Sr2MnWO6 in P21/c; r2SCAN+U; hole mass (at 6° from c): 3.3 m_e; hole mass (along b): 6.5 m_e; hole mass (at 6° from the normal to the bc plane): 42 m_e
Zr4ZnGa in I422; r²SCAN; energy of formation: -0.4 eV per atom
Hf2Co in I4/mcm; r²SCAN; shear modulus: 41.0 GPa; Young's modulus: 111 GPa; Poisson ratio: 0.36; density: 12.8 g/cm³; hydrostatic bulk modulus: 130 GPa; universal anisotropy index: 1.6
TaW3 in P2/m; r²SCAN; volume: 16 Å³ per atom